optB88-vdW//r2SCAN+rVV10 gives the reaction [C4H9S]* + Ta(NMe2)5 → NMe2* + [C4H9S]Ta(NMe2)4 (Ta(NMe2)5 = pentakis(dimethylamido)tantalum) at a full inhibitor layer of butanethiol (bound by BuSH → C4H9S* + ½ H2; 6.1 per nm²) on clean (110) surface of tungsten (1.48 nm² cell) (remark: not checked against measurements; a surface atom is drawn up, over an unknown barrier; an inhibitor lifts off the surface, over an unknown barrier; from a constrained structure, not a true saddle) a transition-state energy (relative to the separated reactants) of 9.39 eV and an activation barrier (from the adsorbed state) of 10.13 eV.

rev-vdW-DF2//r2SCAN+rVV10 gives the reaction O-H* + HfCl4 → O-HfCl3* + HCl at a full inhibitor layer of pinacolborane (bound by HBpin + H* → BC6H12O2* + H2; 3.3 per nm²) on amorphous HfO2 surface bearing 6.7 OH groups per nm² (1.19 nm² cell) (remark: not checked against measurements; from a constrained structure, not a true saddle; one patch of a glass that a learned potential made; the true top may be higher) a transition-state energy (relative to the separated reactants) of 1.80 eV, an activation barrier (from the adsorbed state) of 2.19 eV and a shift of the transition-state energy by the inhibitor (inhibited less uninhibited surface, each at its best site) of 3.11 eV.

rev-vdW-DF2//r2SCAN+rVV10 gives the reaction Al(iBu)3 → Al(iBu)2* + iBu* (Al(iBu)3 = triisobutylaluminium) at a full inhibitor layer of aniline (bound by aniline → C6H6N* + ½ H2; 1.9 per nm²) on bare Ru(0001) (1.57 nm² cell) (remark: not checked against measurements; an unconfirmed saddle) a transition-state energy (relative to the separated reactants) of -0.25 eV and an activation barrier (from the adsorbed state) of 1.42 eV.

optB88-vdW//r2SCAN+rVV10 gives the reaction Ru(PhEt)(Et-chd) → Ru(Et-chd)* + PhEt* (Ru(PhEt)(Et-chd) = (1-ethyl-1,4-cyclohexadiene)(ethylbenzene)ruthenium) at a full inhibitor layer of butanethiol (bound by BuSH → C4H9S* + ½ H2; 6.1 per nm²), less one molecule per cell, on bare Cu(111) (1.48 nm² cell) (remark: not checked against measurements; a surface atom is drawn up, over an unknown barrier; from a constrained structure, not a true saddle; the inhibitors move aside, over an unknown barrier) a transition-state energy (relative to the separated reactants) of 2.01 eV, an activation barrier (from the adsorbed state) of 2.93 eV and a shift of the transition-state energy by the inhibitor (inhibited less uninhibited surface, each at its best site) of 2.34 eV.

rev-vdW-DF2//r2SCAN+rVV10 predicts that the reaction Ru(chd)(CO)3 → Ru(chd)(CO)2* + CO* (Ru(chd)(CO)3 = tricarbonyl(1,3-cyclohexadiene)ruthenium) at a full inhibitor layer of 3-hexyne (bound by hexyne → C6H9* + ½ H2; 2.8 per nm²) on clean (100) surface of TiN (1.78 nm² cell) (remark: not checked against measurements; from a constrained structure, not a true saddle) has a transition-state energy (relative to the separated reactants) of 0.95 eV, an activation barrier (from the adsorbed state) of 1.30 eV and a shift of the transition-state energy by the inhibitor (inhibited less uninhibited surface, each at its best site) of 1.41 eV.